Compound  Space group  Case  Functional  Remark  Result  measured
LiMg2Ga  Fm-3m  (331) surface  r2SCAN  -  work function Φ 3.4 eV  -
Lu8Y7GaO24  P-3m1  (11-20) surface  r2SCAN  -  surface energy σ 1.2 J m⁻²  -
hexagonal cadmium dihydroxide  -  -  r2SCAN+rVV10  -  magnetic moment per atom 0.0 Bohr magnetons per atom  -
Y5AlS4  I4/m  -  r2SCAN+rVV10  -  D$_{calc}$ 4.48 g/cc; energy above the lowest-energy combination of other phases 37 meV per atom; crystal binding energy relative to isolated atoms 5.68 eV per atom; total density of states (TDOS) at E$_{F}$ 0.29 per eV per atom  -
tetragonal LaSiO  P4/nmm  -  r2SCAN  -  D$_{calc}$ 4.89 g/cc; energy above the lowest-energy combination of other phases 287 meV per atom; crystal binding energy relative to isolated atoms 5.84 eV per atom; total density of states (TDOS) at E$_{F}$ 0.41 per eV per atom  -
tetragonal Ba$_{2}$CaTi$_{3}$O$_{9}$  P4/mmm  -  r2SCAN+rVV10  -  m*$_{DOS}$,e 2.05 m₀; hole DOS mass 5.45 m₀; smallest splitting between the lowest and next conduction bands near the conduction band minimum 0.00 eV; lightest principal electron mass 0.65 m₀; largest principal value of the conduction-band effective mass tensor 0.90 m₀; energy of the lowest opposite-spin conduction state above the conduction band minimum 0.00 eV  -
tetragonal Hf$_{2}$Au(001) surface  I4/mmm  -  r2SCAN  -  work function Φ 4.5 eV  -
Sb4Te3  R-3m  -  r2SCAN+D4  -  bulk modulus K 31 GPa  -
orthorhombic-I hafnium(IV) oxide  Pbca  -  r2SCAN  -  magnetic moment per atom 0.0 Bohr magnetons per atom  -
orthorhombic TlO(OH)  Pmn2$_{1}$  (001) face  r2SCAN  may be polar  surface energy σ 0.7 J m⁻²  -
rhombohedral magnesium thioindate (MgIn$_{2}$S$_{4}$)  R$\bar{3}$m  -  rev-vdW-DF2  -  D$_{calc}$ 3.78 g/cc; energy above the lowest-energy combination of other phases 21 meV per atom  MgIn2S4 (spinel, Fd-3m): density = 4.132 g/cm³ (X-ray density)
rhombohedral Sb2Te3  R-3m  -  HSE06  -  computed minimum direct band gap 0.26 eV  -
La7Rh3  P63mc  -  r2SCAN  -  E$_{form}$ -0.6 eV per atom  -
ferroelectric LiNbO3  R3c  (01-12) surface  r2SCAN  -  surface energy σ 0.9 J m⁻²  -
rock-salt cobaltous oxide  -  -  r2SCAN  -  weighted surface energy γ̄ (Wulff shape) 0.986 J m⁻²; flatness of the equilibrium crystal shape 1; particle elongation (Gibbs–Wulff construction) 1; formation energy at a particle size of 5 nm -0.989 eV per atom  -
monoclinic Fe$_{3}$PdSb$_{8}$  P2/m  -  r2SCAN  -  E$_{form}$ 0.0 eV per atom  -
SrZnO2  P3121  -  r2SCAN  -  E$_{form}$ -2.3 eV per atom  -
tetragonal Y$_{2}$Ru$_{5}$Ga$_{9}$(103) surface  I4/mmm  -  r2SCAN  -  E$_{ad}$ of H using r²SCAN -0.84 eV; E$_{ad}$ of O using r²SCAN -1.89 eV; E$_{ads}$(H) − E$_{ads}$(O) (r2SCAN) 1.05 eV  -
tetragonal Ca$_{2}$OTe  P4/nmm  -  r2SCAN+rVV10  -  magnetic moment per atom 0.0 Bohr magnetons per atom  -
hexagonal Y$_{2}$Ge$_{3}$O$_{9}$  P6$_{3}$/mcm  -  HSE06  -  mean atomic volume 15 Å3/atom  -
hexagonal Li$_{2}$Pt(10$\bar{1}$0) surface  P6/mmm  slab: large  BEEF-vdW, on RPBE's structures  -  adsorption energy ΔE$_{ads}$ of CO calculated with the BEEF-vdW functional -1.68 eV  -
monoclinic Mg$_{2}$FeNb$_{2}$O$_{8}$  C2/c  -  HSE06  -  computed band-gap energy 2.4 eV  -
tetragonal Tl$_{2}$PbBi(102) surface  P4/mmm  -  r2SCAN  -  surface energy σ 0.2 J m⁻²  -
tetragonal Ru$_{3}$AuAl$_{4}$  P4/mmm  -  RPA on RPBE's orbitals, for r2SCAN's lowest face  -  RPA surface energy 1.62 J m⁻²  -